Q: What does DFT-r2SCAN give for Zr₄Sb₂O₁₃ (C2/c)?
A: The atomic volume is 11.7 A^3/atom.

Q: What does DFT-PBEsol give for tungsten molybdenum silicide (W₁₉MoSi₄) (P4/mmm)?
A: The atomic volume is 15.1 A^3/atom.

Q: What does DFT-r2SCAN give for the (100) surface of intermetallic ScCoPdIn (P4/nmm)?
A: The E_vac − EF is 4.14 eV.

Task: estimate the DFT-r2SCAN result for aluminum sulfide (Al₂S₃) (R3̄c).
Answer: atomic volume 17.2 A^3/atom

Q: What does r²SCAN+rVV10 give for calcium lanthanum zirconium selenide (CaLa₂ZrSe₆) (C2/c)?
A: The ΔHf is -2.09 eV per atom.

Task: estimate the r²SCAN+rVV10 result for K2SiC23N(PF6)F6 (P1).
Answer: energy relative to competing phases 33 meV per atom

Task: estimate the r²SCAN+rVV10 result for MgSb4Te4 (P-3m1).
Answer: volumetric mass density 6.07 g/cm³, energy relative to competing phases 26 meV per atom, cohesive energy of the solid 2.83 eV per atom and N(EF) 0.02 per eV per atom

Task: estimate the DFT-r2SCAN result for the (121) surface of MnAl4N5 (I-4).
Answer: surface energy γ 2.12 J/m^2